reaction Ir(Cp)* + O* → Ir(cyclo[CCHCHCHCH])* + OH* on Ir(211) by r2SCAN+rVV10//rev-vdW-DF2 (remark: this method puts whole depositions too far uphill) => energy of reaction with all species adsorbed separately 0.00 eV
clean Ru(0001) surface, reaction Ru(EtCp)(dmpd) → C14H19Ru* + H* (by C-H scission; Ru(EtCp)(dmpd) = (2,4-dimethylpentadienyl)(ethylcyclopentadienyl)ruthenium) at a full inhibitor layer of butylphosphonic acid (bound by BuPO3H2 → PC4H10O3* + ½ H2; 5.7 per nm²), less one molecule per cell,, 1.57 nm² cell by rev-vdW-DF2//r2SCAN+rVV10 (remark: not checked against measurements; a product has no bond to the surface, and might desorb; the reference layer relaxed to a lower form) => ΔE$_{rxn}$ (separated reactants → adsorbed products) 0.69 eV
CH$_{3}$NH_ad → CH$_{3}$N_ad + H_ad on δ-Ni$_{2}$Si (100) (Ni-terminated, axes b < a < c) by r2SCAN+rVV10//rev-vdW-DF2 (remark: not checked against measurements) => energy of reaction with all species adsorbed separately 0.53 eV
the reaction NH* + O* → OH* + N* on Mo(321) by rev-vdW-DF2 (remark: not checked against measurements) => energy of reaction with all species adsorbed separately 0.52 eV
amorphous SiO2 with 4.1 OH per nm², reaction O-H* + Mo(PhEt)2 → O-Mo(PhEt)(PhEt·H)* (Mo(PhEt)2 = bis(ethylbenzene)molybdenum) at a full inhibitor layer of trimethoxy(propyl)silane (bound by Si(nPr)(OMe)3 + H* → SiC5H13O2* + CH4O; 2.8 per nm²), 1.45 nm² cell by HSE06-D3(BJ)//r2SCAN+rVV10 (remark: not checked against measurements; one patch of a glass that a learned potential made; the slab has a lower form) => ΔE$_{rxn}$ (separated reactants → adsorbed products) 2.69 eV
AlFI$_{3}$(a) → AlI$_{3}$(a) + F(a) on RhAl(110)-Al/Rh by rev-vdW-DF2 (remark: this method puts whole depositions too far uphill; an adsorbate has partly split) => energy of reaction with all species adsorbed separately 1.13 eV
splitting of CH2CNC* into co-products CH2C* and CN* on the (111) face of rhodium by RPBE//rev-vdW-DF2 (remark: not checked against measurements) => energy of reaction with all species adsorbed separately -0.50 eV
elementary step WO$_{2}$Cl$_{2}$* + Al* → WO$_{2}$Cl* + AlCl* on W(110) by optB88-vdW//rev-vdW-DF2 (remark: this method puts whole depositions too far uphill; a pose with a barely broken bond is lower) => energy of reaction with all species adsorbed separately -0.53 eV
bare TiN(100), reaction MoOCl4 → MoOCl3* + Cl* at a full inhibitor layer of butanethiol (bound by BuSH → C4H9S* + ½ H2; 5.6 per nm²), 1.78 nm² cell by rev-vdW-DF2//r2SCAN+rVV10 (remark: not checked against measurements; other bonds change too; the inhibitors move aside, over an unknown barrier; the reference layer relaxed to a lower form) => ΔE$_{rxn}$ (separated reactants → adsorbed products) 0.51 eV
β-Si$_{3}$N$_{4}$(0001) bearing 6.0 NH$_{2}$ groups and 6.0 NH groups per nm², reaction N-H* + N-SiH2Cl* → (N)2SiH2* + HCl (later ligand exchange; following N-H* + SiH2Cl2 → N-SiH2Cl* + HCl; the grafted Si is bonded to one NH of the surface), 1.50 nm² cell by rev-vdW-DF2//r2SCAN+rVV10 (remark: not checked against measurements) => ΔE$_{r}$ at the best site identified, products at infinite separation 1.15 eV
the reaction SiI* → I* + Si* on Mo/Si-terminated tetragonal MoSi2(110) by RPBE//rev-vdW-DF2 (remark: not checked against measurements) => energy of reaction with all species adsorbed separately -0.36 eV
transfer of one C$_{2}$H$_{5}$ group from adsorbed Al(Me-amd)(C$_{2}$H$_{5}$)$_{2}$ to the Al/Co-terminated CoAl(110) surface to leave adsorbed Al(Me-amd)(C$_{2}$H$_{5}$), Me-amd: N,N'-dimethylacetamidinate by rev-vdW-DF2 (remark: this method puts whole depositions too far uphill) => energy of reaction with all species adsorbed separately -0.46 eV
elementary step Pt(CH$_{2}$CHCH$_{2}$)* + H* → CH$_{3}$CHCH$_{2}$* + Pt* on PtSi(011) with Si termination (axis order b < a < c) by r2SCAN+rVV10//rev-vdW-DF2 (remark: this method puts whole depositions too far uphill) => energy of reaction with all species adsorbed separately 0.50 eV
the reaction Ni(iPr-amd)* → Ni(CH3CH(CH3)NC(CH2)NCH(CH3)CH3)* + H* on Ni/Si-terminated NiSi(111), iPr-amd: N,N'-diisopropylacetamidinate by rev-vdW-DF2 (remark: this method puts whole depositions too far uphill) => energy of reaction with all species adsorbed separately 0.13 eV
clean stepped Si(001)-2×1 with rebonded SB steps, reaction C2H2(g) → C2H2* (addition to dangling bonds; one C atom bonds to each site) at the two atoms of the upper terrace's last dimer (bare Si and bare Si), 4.73 nm² cell by HSE06-D3(BJ)//r2SCAN+rVV10 (remark: not checked against measurements; the steps were kept buckled, though a level form with spins is lower in some methods) => energy change on going from the separated reactants to the product -3.07 eV